Calculated properties

Crystal & System & Theory & Remark & Calculated mean energy of the third-lowest minority-spin impurity band in the gap (above the valence band edge) [eV] & Calculated bottom of the third-lowest minority-spin impurity band in the gap (above the valence band edge) [eV] & Calculated top of the third-lowest minority-spin impurity band in the gap (above the valence band edge) [eV] & Filling of the third-lowest minority-spin impurity band in the gap [%] & Share on In of the third-lowest minority-spin impurity band in the gap [%] & Share on In's neighbors of the third-lowest minority-spin impurity band in the gap [%] \\
\hline
1.3×10²¹ cm⁻³ In-doped SiC (polytype 4H, P63mc, C-site dopant fraction 2.78%) & neutral dopants periodically arranged on hexagonal sites (4 Si neighbors, symmetry 3m), undoped lattice constants from r2SCAN, SOC omitted & HSE06 on r2SCAN geometries & not checked against measurements; another form is close in energy, and other methods may prefer it & 2.53 & 2.45 & 2.77 & 25 & 30 & 26 \\